the gas-phase dissociative ionization e⁻ + Sr(OH) → Sr + OH⁺ + 2 e⁻
functional: r2SCAN-D4//ωB97X-D3(BJ)
remark: not checked against measurements
thermochemical threshold energy at 0 K: 17.32 eV

reaction Ti(cyclo[CCHCHCHCH])(N(CH3)2)3* → Ti(N(CH3)2)3* + cyclo[CCHCHCHCH]* on N/Ti-terminated TiN(100)
functional: optB88-vdW//rev-vdW-DF2
remark: this method puts whole depositions too far uphill
reaction energy (each species adsorbed separately): 0.94 eV

the gas-phase dissociation ScCp3⁺ → ScCp2⁺ + Cp
functional: ωB97M-V//ωB97X-D3(BJ)
remark: not checked against measurements
dissociation energy at 0 K: 1.37 eV

InGaZnO<sub>4</sub> in the amorphous state, O atom (neighbours Ga at 1.88 Å (which has 4 O), Zn at 1.97 Å (4 O), In at 2.06 Å (4 O); 2.78 Å from the defect) at an O vacancy (charge +2; the missing O was bonded to 3 In and 1 Ga; nearest metals Ga at 2.1 Å, In at 2.3 Å, In at 2.4 Å, In at 2.5 Å and Zn at 3.1 Å)
functional: LAK with a full core hole on r2SCAN geometries
remark: such values missed their lab check; a learned potential made the glass; includes a lasting rearrangement of the glass
shift of the onset of the O K-edge absorption (relative to the same atom without the defect): -0.18 eV
shift of the centroid of the O K-edge absorption (relative to the same atom without the defect): 0.12 eV

hexagonal La<sub>2</sub>O<sub>3</sub> in P-3m1, oxygen-site vacancy (V<sub>O</sub>), on the O site with 6 La neighbours at a mean 2.73 Å, net spin 0 μB at charge +2 and 1 μB at charge +1, in a metastable form at charge +2
functional: HISS
remark: the host also self-traps holes; such values missed their lab check
vertical emission energy if radiative (hole capture at charge +1): 2.68 eV
vertical photoionization energy (hole release from charge +2): 4.65 eV

AlF<sub>3</sub> (amorphous), reaction AlBr2* + F* + HBr(g) → AlBr3* + HF(g) at a top Al atom (originally bonded to 5 F), 1.39 nm² cell
functional: rev-vdW-DF2//r2SCAN+rVV10
remark: not checked against measurements; a state may be metastable; one site of one small amorphous model
reaction energy of the ligand's uptake: 1.12 eV

rock salt-type GaN:Ca,Ti (25% Ca, 25% Ti, relative to all cations), stress-free, one quasi-random Ga24Ca12Ti12N48 cell
functional: r2SCAN+rVV10
remark: not checked against measurements
lattice constant a: 4.453 Å

clean Ge(001)-2×1 at an in-plane strain of +1.5%, reaction Si2H6(g) → SiH3* + SiH3* (dissociative adsorption; the two halves go to facing atoms of two dimer rows) at whichever two nearby dimer atoms give the lowest path (bare Ge and bare Ge), 2.64 nm² cell
functional: r2SCAN+rVV10
remark: not checked against measurements; other bonds change too; the product isn't quite the equation's
reaction energy (from the separated reactants to the product): 0.11 eV

Ce-doped tetragonal ZrO<sub>2</sub> (P42/nmc) with 18.8% of the cation sites substituted, stress-free, one quasi-random Zr26Ce6O64 cell
functional: r2SCAN+rVV10
density: 6.319 g/cm³
effective polar phonon frequency: 217 cm-1

non-crystalline In–Ga–Zn oxide with [In]:[Ga]:[Zn] = 2:1:1, O atom (neighbours Ga at 1.88 Å (which has 5 O), Zn at 2.06 Å (4 O), Zn at 2.07 Å (4 O), In at 2.21 Å (6 O); H at 2.21 Å; 2.21 Å from the defect) at interstitial H (charge 0; as H on metal; nearest metals Zn at 1.8 Å, Zn at 1.9 Å, In at 2.0 Å, Zn at 2.4 Å and Ga at 3.2 Å)
functional: r2SCAN
remark: a learned potential made the glass; this form is never the stable one in HSE06
isotropic ¹⁷O hyperfine coupling: -45.7 MHz
principal ¹⁷O hyperfine value (smallest in size): -27.7 MHz
principal ¹⁷O hyperfine value (middle in size): -27.9 MHz
principal ¹⁷O hyperfine value (largest in size): -81.6 MHz

gaseous Si(iPr)F3, name: trifluoro(isopropyl)silane
functional: ωB97M-V//ωB97X-D3(BJ)
C 2p share of the orbital emptied by vertical ionization: 54 %
H 1s share of the orbital emptied by vertical ionization: 22 %
F 2p share of the orbital emptied by vertical ionization: 11 %
Si 3s share of the orbital emptied by vertical ionization: 6 %
Si 3p share of the orbital emptied by vertical ionization: 4 %
root-mean-square radius of the orbital emptied by vertical ionization: 1.8 Å

CO2 adsorbed on Si-terminated CoSi2(111)
functional: rev-vdW-DF2
remark: this method missed its lab check on binding energies
harmonic free energy of adsorption at 10 Pa (200 °C): 0.54 eV
harmonic free energy of adsorption at 10 Pa (300 °C): 0.80 eV
harmonic free energy of adsorption at 10 Pa (400 °C): 1.05 eV